Computed values

1. YScPt2 (P4/mmm): r²SCAN net magnetization 0.00 μB/atom
2. CePd2Sn2 (P4/nmm): r²SCAN net magnetization 0.00 μB/atom
3. La2YWN5 (Fmmm): r²SCAN+rVV10 net magnetization 0.00 μB/atom
4. NpFe2Ge2 (C2/m): r²SCAN net magnetization 0.00 μB/atom
5. GdRu (Pm-3m): r²SCAN net magnetization 3.55 μB/atom
6. K3V4F13 (I4/mmm): r²SCAN+U net magnetization 0.00 μB/atom
7. ZnIr2Se4 (Fd-3m): r²SCAN net magnetization 0.00 μB/atom
8. SrTeO3 (P213): r²SCAN net magnetization 0.00 μB/atom
9. K2CN2 (C2/m): r²SCAN net magnetization 0.00 μB/atom
10. ZnBe2O3 (Cc): r²SCANh net magnetization 0.00 μB/atom
11. SrCa4Mg4In (P4/m): r²SCAN net magnetization 0.00 μB/atom
12. TlYI4 (P21/c): r²SCAN net magnetization 0.00 μB/atom
13. Mn5Cl8 (C2/m): r²SCAN+U+rVV10 net magnetization 0.00 μB/atom
14. Ta3Co (Fm-3m): GGA-PBE net magnetization 0.11 μB/atom
15. CuAlSi2N4 (I-4): HSEsol net magnetization 0.00 μB/atom
16. RbZnGa2As3 (Immm): r²SCAN+rVV10 net magnetization 0.00 μB/atom